Computed values

Crystal & Symmetry & Method & Frequency of the highest optical mode at Γ in the computed cell [cm-1] & Formation energy referenced to the C2/c phases of ZnSnGeO$_5$ and ZnSnSiO$_5$ [meV per atom] \\
\hline
monoclinic ordered ZnSnSi$_{0.5}$Ge$_{0.5}$O$_5$ & C2 & rigid-ion Morse (force field) & 933.4 & 3.984 \\